Simulation summary

At the transition-state theory on ωB97M-V//PBE0-D3(BJ) level, the gas-phase reaction Nb(NEtMe)5 + H2O → Nb(NEtMe)4(OH) + HNEtMe (remark: not checked against measurements; the reactants first form a complex; the barrier from the reactants' complex may be much higher) shows a log10 of the rate per molecule in s⁻¹ at a co-reactant partial pressure of 100 Pa and 200 °C of 1.7, a log10 of the rate per molecule in s⁻¹ at a co-reactant partial pressure of 100 Pa and 300 °C of 1.7 and a log10 of the rate per molecule in s⁻¹ at a co-reactant partial pressure of 100 Pa and 400 °C of 1.8. According to transition-state theory on ωB97M(2)//PBE0-D3(BJ), the gas-phase reaction La(OiPr)3 + NH3 → La(NH2)(OiPr)2 + iPrOH (remark: not checked against measurements; the saddle lies below the separated products; the reactants first form a complex; the barrier from the reactants' complex may be much higher) has a log10 of the rate per molecule in s⁻¹ at a co-reactant partial pressure of 100 Pa and 200 °C of -1.0, a log10 of the rate per molecule in s⁻¹ at a co-reactant partial pressure of 100 Pa and 300 °C of 0.8 and a log10 of the rate per molecule in s⁻¹ at a co-reactant partial pressure of 100 Pa and 400 °C of 2.1. According to transition-state theory on r2SCAN-D4//PBE0-D3(BJ), the gas-phase reaction CoCp(C2H4)2 + H2 → CoH(C2H4)2 + CpH (remark: not checked against measurements; the products need a change of spin; oxidative addition wasn't searched) has a log10 of the rate per molecule in s⁻¹ at a co-reactant partial pressure of 100 Pa and 200 °C of -16.4, a log10 of the rate per molecule in s⁻¹ at a co-reactant partial pressure of 100 Pa and 300 °C of -12.7 and a log10 of the rate per molecule in s⁻¹ at a co-reactant partial pressure of 100 Pa and 400 °C of -10.1. According to transition-state theory on PBE0-D3(BJ), the gas-phase reaction P(NEt2)3 + NH3 → P(NH2)(NEt2)2 + HNEt2 (remark: not checked against measurements; the barrier from the reactants' complex may be much higher) has a log10 of the rate per molecule in s⁻¹ at a co-reactant partial pressure of 100 Pa and 200 °C of -21.5, a log10 of the rate per molecule in s⁻¹ at a co-reactant partial pressure of 100 Pa and 300 °C of -17.3 and a log10 of the rate per molecule in s⁻¹ at a co-reactant partial pressure of 100 Pa and 400 °C of -14.4. According to transition-state theory on r2SCAN-D4//PBE0-D3(BJ), the gas-phase reaction SnCl4 + HF → SnFCl3 + HCl (remark: not checked against measurements; the barrier from the reactants' complex may be much higher) has a log10 of the rate per molecule in s⁻¹ at a co-reactant partial pressure of 100 Pa and 200 °C of -1.1, a log10 of the rate per molecule in s⁻¹ at a co-reactant partial pressure of 100 Pa and 300 °C of -0.3 and a log10 of the rate per molecule in s⁻¹ at a co-reactant partial pressure of 100 Pa and 400 °C of 0.3. According to transition-state theory on ωB97M-V//PBE0-D3(BJ), the gas-phase reaction Hf(OtBu)4 + HF → HfF(OtBu)3 + tBuOH (remark: not checked against measurements; the saddle lies below the separated products; the reactants first form a complex; the barrier from the reactants' complex may be much higher) has a log10 of the rate per molecule in s⁻¹ at a co-reactant partial pressure of 100 Pa and 200 °C of 5.9, a log10 of the rate per molecule in s⁻¹ at a co-reactant partial pressure of 100 Pa and 300 °C of 5.0 and a log10 of the rate per molecule in s⁻¹ at a co-reactant partial pressure of 100 Pa and 400 °C of 4.4. According to transition-state theory on r2SCAN-D4//PBE0-D3(BJ), the gas-phase reaction MoCl5 + SiH4 → MoHCl4 + SiH3Cl (remark: not checked against measurements) has a log10 of the rate per molecule in s⁻¹ at a co-reactant partial pressure of 100 Pa and 200 °C of -3.7, a log10 of the rate per molecule in s⁻¹ at a co-reactant partial pressure of 100 Pa and 300 °C of -2.6 and a log10 of the rate per molecule in s⁻¹ at a co-reactant partial pressure of 100 Pa and 400 °C of -1.8. According to transition-state theory on ωB97M(2)//PBE0-D3(BJ), the gas-phase reaction Zn(NEtMe)2 + H2O → Zn(NEtMe)(OH) + HNEtMe (remark: not checked against measurements; the saddle lies below the separated products; the reactants first form a complex; the barrier from the reactants' complex may be much higher) has a log10 of the rate per molecule in s⁻¹ at a co-reactant partial pressure of 100 Pa and 200 °C of 4.6, a log10 of the rate per molecule in s⁻¹ at a co-reactant partial pressure of 100 Pa and 300 °C of 4.2 and a log10 of the rate per molecule in s⁻¹ at a co-reactant partial pressure of 100 Pa and 400 °C of 3.9.